DFT results

formula, space group, functional, bulk modulus B_0 [GPa]
SnPtS2Se2, "C2/m, monoclinic", SevenNet-0+D3(BJ) (machine-learned potential), 35
Sn2SiGeO8, "Immm, orthorhombic", MACE-MPA-0 (machine-learned potential), 198